DFT-r2SCAN run on YSc6Hf2 (P-6m2, hexagonal) finished: Y-projected spin moment magnitude from a calculation with spin-orbit coupling = 0.31 μB, total ms (with SOC) = 0.66 μB per formula unit
r2SCAN+U run on CsTl2NpBr6 (P21/c, monoclinic) finished: Np-projected spin moment magnitude from a calculation with spin-orbit coupling = 3.65 μB, total ms (with SOC) = 3.88 μB per formula unit